Simulation summary

crystal	space group	system	theory	remark	result
fluorinated anatase TiO₂(101) at 10.3 F/nm²	-	reaction Ti(NMe2)* + F* + HNMe2(g) → Ti(NMe2)2* + HF(g) at a top Ti atom (originally bonded to 4 O and 2 F), 1.16 nm² surface cell	HSE06-D3(BJ)//r²SCAN+rVV10	not checked against measurements; a state may be metastable	reaction energy of ligand uptake 1.01 eV
amorphous GeSe2	-	one He atom, at one cell's bottleneck, centred 2.31 Å from the nearest atom of the undisturbed glass, closest contact He to Se 2.67 Å, at the transition state	r²SCAN+rVV10	a learned potential made the glass	rigid-host harmonic ω_max of the guest 420 1/cm; 2nd highest guest harmonic frequency in the frozen-host approximation 220 1/cm
SiH2(NEt2)2 adsorbed on bare Ta(110)	-	undissociated, 0.81 molecules/nm²	r²SCAN+rVV10	at best metastable, as a reacted form is lower in r2SCAN+rVV10	total Bader charge summed over the adsorbate atoms, net of nuclear charge -1.00 e; ΔΦ_ads -1.52 eV
elementary reaction SiHCl₃* → SiHCl₂* + Cl* on Si-terminated WSi₂(112) (tetragonal phase) at a preadsorbed Si coverage of 14.5 nm⁻²	-	surface cell area 1.24 nm²	RPBE//rev-vdW-DF2	an adsorbed state may be short-lived; the search may have missed a lower arrangement of the layer; the saddle is mainly another motion than the bond's breaking; the reactant is unbound in this method, so this means little	activation energy (Ea) relative to the adsorbed reactant state 0.63 eV
gaseous PMe	-	name: methylphosphorus	binary-encounter-Bethe (BEB) theory on Hartree-Fock orbitals with an ωB97M-V threshold	this method missed its lab check	peak total electron-impact ionisation cross-section 6.97 Å²
the reaction SiH2Cl2* → SiHCl2* + H* on Ni/Si-terminated NiSi(111) precovered with 1.9 Me-amd per nm²	-	1.54 nm² cell, Me-amd: N,N'-dimethylacetamidinate	RPBE//rev-vdW-DF2	the layer rearranges into a higher form than its reference, and a lower one may exist; the barrier may be too high, as the path starts above the reactants' lowest state; the search may have missed a lower arrangement of the layer; the saddle is mainly another motion than the bond's breaking	Ea,rev (from separately adsorbed products) 1.46 eV
cubic TaC	Fm3̄m	isolated [110] wire in vacuum, 0.79 nm in diameter,, wire stoichiometry Ta₇C₇, 14 atoms in the 1D unit cell, temperature 300 K, axial current flow	PBEsol on rescaled r²SCAN geometries	not checked against measurements; functionals differ widely on its moments	ballistic conductance for a Fermi level shift of -0.2 eV 3.72 G₀; ballistic conductance for a Fermi level shift of -0.1 eV 4.38 G₀; ballistic conductance for a Fermi level shift of +0.1 eV 5.46 G₀; ballistic conductance for a Fermi level shift of +0.2 eV 4.57 G₀
gaseous AuS	-	name: gold monosulfide	binary-encounter-Bethe (BEB) theory on G0W0 levels//ωB97X-D3(BJ)	not checked against measurements	electron-impact TICS at 70 eV 10.6 Å²; electron-impact TICS at 100 eV 10.2 Å²; electron-impact TICS at 200 eV 8.07 Å²; electron-impact TICS at 500 eV 4.75 Å²; electron-impact TICS at 1000 eV 2.89 Å²
interfacial As dangling bond backed by three Ga, with F added, in HfO₂/GaAs(110)	-	0.9 Å into GaAs from interface 1 (top (110) face of GaAs, in contact with HfO₂)	HSE06 hybrid DFT	one site in one model; the site was built around H, so may be tight; a lower structure may be missing; the passivant doesn't stay bonded at the defect; the defect moves or rebonds away from this site; not checked against measurements	ΔE(passivation) with F₂ molecules as the source or sink of atoms, for εF at midgap in GaAs (negative values exothermic) -3.92 eV; passivation reaction energy (negative if exothermic) from HF, releasing 1/2 H₂, Fermi level at mid-gap of GaAs -1.01 eV
Ge(100)-p(2×2) (clean, buckled dimers)	-	C atom (in CH3; bonded to 3 H, and to Ge of the surface; one of 2 alike) of the adsorbed product of the step AlMe2* → AlMe* + Me* (earlier: AlMe3 monomer dissociates at its bond to Me), coverage = 0.78/nm2	r²SCAN+rVV10	the product may have lower forms	bond distance R(C–H) 1.09 Å; adsorbate–surface C–Ge bond length 1.97 Å; height z (z = 0 at the top heavy atom of the adsorbate-free surface) 1.4 Å
3C-GaP	-	(Hᵢ + Cd_Ga) complex, defect charge -1, electron spin 1/2, point symmetry close to C_3v	HSE06 hybrid DFT	this charge is never the stable one	summed spin population Σρ(Cd) 0.17 electrons; summed spin population Σρ(Ga) 0.28 electrons; summed spin population Σρ(H) 0.18 electrons; summed spin population Σρ(P) 0.38 electrons
Ga-substituted polar orthorhombic ZrO₂ with Ga on 6.25% of cation sites and 1.56% of the O sites vacant to compensate it	-	(111) layer under equibiaxial strain of +1%, one Zr₃₀Ga₂O₆₃ special quasi-random cell, domain-wall-free switching with interchange of spacer and polar sublayers	GGA-PBEsol	the same calculation in r2SCAN+rVV10 missed its lab check; real films switch at far lower fields	intrinsic Ec from the steepest slope of the path (forward) 4.9 MV/cm; backward-switching intrinsic Ec, from the steepest gradient of the energy–polarization path 2.9 MV/cm
GeS₂ with an amorphous structure	-	one HCl molecule, lowest-energy site in one cell, centered 3.38 Å from the nearest atom of the pristine glass, shortest contact H–S 2.23 Å	PBE0-D3(BJ) on r²SCAN+rVV10 geometries	not checked against measurements; a learned potential made the glass; for the intact gas, which may also react with the glass	dissolution energy (referenced to the free gas, negative if favorable) -0.45 eV
dissociation of adsorbed Al(CH₃)₃ into adsorbed Al(CH₃)₂ and CH₃ on Al-terminated RuAl(100) with 22.3 preadsorbed Ru atoms per nm²	-	surface cell area 1.07 nm²	r²SCAN+rVV10//rev-vdW-DF2	the same calculation in rev-vdW-DF2 missed its lab check on clean surfaces' barriers; the program warned about an electronic state; an adsorbed state may be short-lived; the surface itself rearranges; the layer rearranges into a lower form than its reference; the layer has a lower arrangement that the search missed; the layer is metastable; no saddle was found on the path	peak energy of the proposed pathway relative to the adsorbed products at infinite separation 0.46 eV
the gas-phase abstraction Ru(EtCp)2 + F → Ru(cyclo[C(CHCH3)CHCHCHCH])(EtCp) + HF	-	-	ωB97X-D3(BJ)	-	ΔSr(T = 298 K, P = 1 bar) 33.7 J/(mol K); vibrational zero-point term in ΔrH -13.8 kJ/mol
Ga-Zn-O in the amorphous phase (Ga:Zn at. ratio 5:1)	-	Ga atom (neighbours O at 1.85, 1.88, 1.98 and 2.16 Å; H at 1.62 Å; nearest metal Ga at 2.83 Å; 1.62 Å from the defect) at an O vacancy holding one H (charge 0; as H on metal; the missing O was bonded to 3 Ga and 1 Zn; nearest metals Ga at 1.6 Å, Ga at 1.9 Å, Ga at 2.0 Å, Zn at 2.6 Å and Ga at 3.5 Å)	LAK on r²SCAN geometries	not checked against measurements; a learned potential made the glass; the isotropic part lacks core polarization; this form is never the stable one in HSE06	⁶⁹Ga isotropic HFC constant 411 MHz; ⁶⁹Ga hyperfine tensor principal component with the smallest absolute value 391 MHz; ⁶⁹Ga hyperfine principal value (intermediate in magnitude) 391 MHz; principal value of A(⁶⁹Ga) with the largest magnitude 451 MHz
wurtzite GaN	P6₃mc	Au_Ga center, charge 0, spin 1, about Cs symmetry, nucleus: Ga with 4 N at 1.94 to 1.95 Å, 3.24 Å from the atom with the most spin, mean of 2 alike	DD-PBE0 on HSE06 geometries	the ground state is unsure	⁶⁹Ga quadrupole coupling constant 6.83 MHz; site spin magnetisation (Voronoi-cell integration) 0.000 electrons
o-HfO₂	Pca2₁	(Hᵢ + La_Hf) complex, lowest-energy configuration for each charge state	DD-r²SCAN	not checked against measurements	minimum principal component of the elastic dipole tensor for q = 0 (positive = expansive) 19.1 eV; median of the three elastic dipole tensor eigenvalues for the defect with charge 0 (positive when the crystal tends to expand) 22.3 eV; maximum eigenvalue of the elastic dipole tensor Pij for q = 0 (positive = expansive) 24.4 eV
bare TiN(111), ending in Ti	-	recoil ejection of N from the surface, T = 0 K, cell area A = 0.93 nm², outward recoil ⊥ surface, N bound to 6 substrate Ti atoms, height −1.14 Å relative to the topmost atom	r²SCAN molecular dynamics	not checked against measurements; r2SCAN probably overstates the slab's magnetism; it probably has to squeeze past another atom	recoil ejection threshold 9.47 eV; threshold recoil energy divided by the unrelaxed removal energy 1.09
baddeleyite (ZrO₂)	-	(Ta_Zr + La_Zr) complex, +1 charge state, S = 1/2, symmetry close to C1	HSE06 hybrid DFT	a lower, rearranged state exists	summed spin population Σρ(La) 0.02 electrons; summed spin population Σρ(O) 1.02 electrons; summed spin population Σρ(Ta) -0.02 electrons; summed spin population Σρ(Zr) -0.02 electrons
tetragonal rutile SnO₂	-	(In_Sn + In_Sn) complex, charge 0, spin 1, about Cs symmetry, nucleus: In with 6 O at 2.07 to 2.23 Å, part of the defect, 2.23 Å from the atom with the most spin	HSE06 hybrid DFT	the isotropic part lacks core polarization	smallest-magnitude principal component of the indium-115 hyperfine interaction -30.1 MHz; ¹¹⁵In A-tensor principal component (middle in magnitude) -30.3 MHz; principal ¹¹⁵In hyperfine coupling constant of largest magnitude -32.4 MHz
V_O + N near the interface of amorphous Al₂O₃ on beta-Ga₂O₃(2̄01)	-	at a depth of 1.1 Å in amorphous Al₂O₃ from interface 1	HSE06 hybrid DFT	one site in one model; one charge is only metastable; the glass itself may hold the carrier; this method missed its lab check	(+3/+2) defect level above EV of β-Ga₂O₃ 0.66 eV
O vacancy with 2 N in place of 2 O beside it near the interface of amorphous ZrO₂ on amorphous Al₂O₃	-	at a depth of 0.1 Å in amorphous Al₂O₃ from interface 1	r2SCAN meta-GGA	one site in one model; a metastable level in HSE06; the glass itself may hold the carrier; the defect moves or rebonds away from this site; includes a wider rearrangement of the stack; the same calculation in HSE06 missed its lab check	0/-1 trap level above the valence band edge of amorphous ZrO₂ 3.72 eV; -1/-2 trap level above the valence band edge of amorphous ZrO₂ 3.64 eV
SiO2 on 4H-SiC(11-20)	-	Si atom (bonded to 2 O at 1.62 to 1.79 Å and 2 C at 1.82 to 1.83 Å; 1.7 Å from the defect's centre; 0.8 Å into the 4H-SiC from the interface) at a C vacancy (charge +2; 0.8 Å into the 4H-SiC from the interface) in a stack	r²SCAN ΔSCF on HSE06 geometries	atoms' shifts narrowly missed their lab check; one small model of the interface; atoms move off their sites; the frozen core made Si's shifts 12% too large in test molecules	Si 2p core-level shift relative to the mean binding energy inside defect-free 4H-SiC 2.67 eV